Computed values

- Li2HgGeS2Se2 (Fmm2), -2% biaxial strain in the (001) plane: DFT (PBEsol) E(ε) − E(0) 3.412 meV/atom, average in-plane stress (tensile positive) -1.250 GPa
- LaYNi<sub>4</sub>Ga<sub>2</sub> (P-6m2), +1.2% biaxial strain in the (0001) plane: SevenNet-0 (machine-learned potential) E(ε) − E(0) 2.060 meV/atom, average in-plane stress (tensile positive) 1.542 GPa
- Bi<sub>2</sub>O<sub>2</sub>Se (I4/mmm), +2.25% shear strain between [001] and [100]: PET-OMAD-S+D3(BJ) (machine-learned potential) E(ε) − E(0) 0.680 meV/atom, shear stress τ 0.554 GPa
- NaFeAlH<sub>6</sub> (P312), -1.5% biaxial strain in the (0001) plane: DFT (PBEsol) E(ε) − E(0) 2.730 meV/atom, average in-plane stress (tensile positive) -2.932 GPa
- Ir1 Mo3 Pt1 Ru1 (Amm2), -1.2% [001] uniaxial strain: DFT (PBEsol) (remark: doubtful) E(ε) − E(0) 2.626 meV/atom
- pseudobrookite-type Al<sub>2</sub>TiO<sub>5</sub>, +1% uniaxial strain along [001]: MACE-MPA-0 (machine-learned potential) E(ε) − E(0) 0.554 meV/atom, σ (uniaxial, tension positive) 1.675 GPa
- Co<sub>3</sub>BSn (Pm-3m), +0.75% shear strain between [001] and [110]: MACE-MPA-0 (machine-learned potential) E(ε) − E(0) 0.124 meV/atom, shear stress τ 0.454 GPa
- Pb<sub>8</sub>S<sub>5</sub>SeTe<sub>2</sub> (P2/m), +1.5% uniaxial strain along [001]: SOGGA11 E(ε) − E(0) 0.711 meV/atom, σ (uniaxial, tension positive) 0.597 GPa
- Ga<sub>6</sub>PAs<sub>5</sub> (C2), +3% uniaxial strain along [100]: GFN1-xTB (tight binding) E(ε) − E(0) 4.619 meV/atom, σ (uniaxial, tension positive) 2.095 GPa
- CeCoNiAs<sub>2</sub> (P4/nmm), -3.6% uniaxial strain along [110], other dimensions held: SevenNet-0 (machine-learned potential) E(ε) − E(0) 11.74 meV/atom, σ (uniaxial, tension positive) -6.531 GPa
- CdGa<sub>4</sub>Sb<sub>4</sub>S (R3m), +1.6% uniaxial strain along [11-20]: vdW-DF2 E(ε) − E(0) 1.089 meV/atom, σ (uniaxial, tension positive) 0.787 GPa
- Ba<sub>3</sub>SrTaNbO<sub>9</sub> (P3m1), +2% biaxial strain in the (0001) plane: DFT (PBEsol) E(ε) − E(0) 6.462 meV/atom, average in-plane stress (tensile positive) 3.381 GPa
- PdAu<sub>2</sub>F<sub>5</sub> (C2/m), -1% uniaxial strain along [100]: rev-vdW-DF2 E(ε) − E(0) 0.436 meV/atom, σ (uniaxial, tension positive) -1.000 GPa
- Cr<sub>4</sub>ZrSe<sub>8</sub> (P-3m1), +0.75% biaxial strain in the (0001) plane: SevenNet-0 (machine-learned potential) E(ε) − E(0) 0.781 meV/atom, average in-plane stress (tensile positive) 0.768 GPa
- rhombohedral Sb<sub>2</sub>Te<sub>3</sub>, +1.12% shear strain between [1-100] and [0001]: PET-MAD-S 1.6+D3(BJ) (machine-learned potential) E(ε) − E(0) 0.255 meV/atom, shear stress τ 0.220 GPa
- β-As2Te3 (R-3m), +1.5% biaxial strain in the (0001) plane: rev-vdW-DF2 E(ε) − E(0) 2.955 meV/atom, average in-plane stress (tensile positive) 1.112 GPa
- In<sub>5</sub>Ga<sub>3</sub>As<sub>5</sub>Sb<sub>3</sub> (R3m), +2.4% biaxial strain in the (0001) plane, other dimensions held: CHGNet 0.3.0+D3(BJ) (machine-learned potential) (remark: doubtful: it relaxed to a cell whose proportions differ from the given one's by over 8%) E(ε) − E(0) 7.803 meV/atom, average in-plane stress (tensile positive) 1.774 GPa
- Ga<sub>5</sub>P<sub>3</sub>As<sub>2</sub> (C2), +1.12% shear strain between [010] and [001]: GFN1-xTB (tight binding) E(ε) − E(0) 0.391 meV/atom, shear stress τ 0.494 GPa
- Ru<sub>2</sub>IrCo<sub>3</sub>Ni<sub>2</sub> (Pmmm), -0.75% biaxial strain in the (001) plane: PET-OMat-S (machine-learned potential) E(ε) − E(0) 1.410 meV/atom, average in-plane stress (tensile positive) -2.519 GPa
- Ba3Au4In2 (C2/m), -2.4% uniaxial strain along [010], other dimensions held: r2SCAN meta-GGA (remark: doubtful) E(ε) − E(0) 3.753 meV/atom
- Fe<sub>3</sub>AlInSi<sub>3</sub> (P-1), -1% biaxial strain in the (001) plane: MACE-MPA-0 (machine-learned potential) E(ε) − E(0) 2.409 meV/atom, average in-plane stress (tensile positive) -3.047 GPa
- rocksalt TiC, +1% uniaxial strain along [110]: MEAM (force field) E(ε) − E(0) 1.175 meV/atom, σ (uniaxial, tension positive) 3.457 GPa
- Co4Ni3Ga (I4/mmm), +1% biaxial strain in the (001) plane, other dimensions held: PET-OMat-S (machine-learned potential) E(ε) − E(0) 2.709 meV/atom, average in-plane stress (tensile positive) 3.810 GPa
- NbPd<sub>2</sub> (Immm), +1% uniaxial strain along [100]: CHGNet 0.3.0 (machine-learned potential) E(ε) − E(0) 0.448 meV/atom, σ (uniaxial, tension positive) 0.776 GPa